cubic Mg3GaN (space group Pm-3m, no. 221)
functional: hybrid DFT (HSE06)
theoretical band gap: 0.00 eV

monoclinic LaBiO4 (22-1) (space group C2/c, no. 15)
functional: DFT (r2SCAN)
surface energy: 0.82 J/m²